Computed values

We ran r2SCAN meta-GGA on bromine on the tellurium site (BrTe) (site 3 of 3) in Ag3PTe4 in Pmn2_1, no. 31 (x_Br = 12.5%) and found that its lattice constant a is 8.719 Å, its lattice constant b is 7.787 Å, its lattice constant c is 7.249 Å, its mean distance from the doped site to its 4 nearest neighbours is 2.878 Å and its change in volume per atom is 0.775 %.
We ran r2SCAN+SOC on vanadium on the tantalum site (site 3 of 4) in Ta4NbN5 in Cm, no. 8 (1 in every 12 substituted) and found that its substitution energy is 0.22 eV.
When a neutral Ca vacancy (5-fold site) in Ca5Ge3 in I4/mcm (32-atom cell, Ge-rich) is calculated with optB88-vdW (remark: doubtful: it includes the strain energy of another functional's geometry), the defect formation energy is 1.29 eV.
We ran PBEsol+D3 on a (010)-oriented Al2PN surface in Cm, no. 8 (thickness t = 5.2 Å) and found that its ionization energy is 5.38 eV.
We ran HSE06 hybrid DFT on a neutral In vacancy in InGaAl2P4 in P-4m2 (32-atom cell) (remark: doubtful) and found that its theoretical widest gap near the Fermi level is 1.107 eV, its net spin moment of the cell is 1 μB and its largest spin moment on one atom is 0.134 μB.
When a neutral zirconium interstitial (Zr_i) in ZrPS in C2/m, no. 12 (30-atom supercell) is calculated with DFT (PBEsol), the density of states within about 0.4 eV of the Fermi level is 0.245 states/eV per atom.
We ran HSE06 hybrid DFT on europium on the calcium site (EuCa) in CaPd6Bi in P4/mmm, no. 123 (1 in every 4 substituted) and found that its substitution energy is 0.28 eV.
When a neutral hydrogen interstitial (H_i) in LiMnSb in P4/nmm, no. 129 (24-atom supercell, referenced to the pure elements) is calculated with AM05 (remark: doubtful: it includes the strain energy of another functional's geometry), the defect formation energy is 0.29 eV.
Experimentally, undoped SiO2 (quartz, P3121) has a band gap of 9.0 eV (approximate). When vanadium on the silicon site (site 1 of 2) in silicon dioxide in C2/c, no. 15 (x_V = 8.33%) is calculated with DD-r2SCANH, the theoretical widest gap near the Fermi level is 6.713 eV, the theoretical gap between filled and empty levels is 6.713 eV, the net spin moment of the cell is 1 μB and the largest spin moment on one atom is 0.949 μB.
When rhenium on the silicon site (ReSi) in orthorhombic beryllium silicon nitride (1 in every 8 substituted) is calculated with r2SCAN+D3(BJ), the net spin moment of the cell is 1 μB and the largest spin moment on one atom is 0.482 μB.
When a neutral Sn vacancy in HfSn2SiO8 in Immm (24-atom cell) is calculated with r2SCAN meta-GGA, the net spin moment of the cell is 3.998 μB and the largest spin moment on one atom is 0.501 μB.
We ran DFT (PBEsol) on YbHBr in P4/nmm, no. 129 and found that its shear modulus (Hill average) is 17.74 GPa, its Young's modulus (Hill average) is 42.16 GPa, its elastic constant C11 is 91.45 GPa, its elastic constant C12 is 15.78 GPa, its elastic constant C13 is 15.03 GPa and its elastic constant C33 is 13.20 GPa.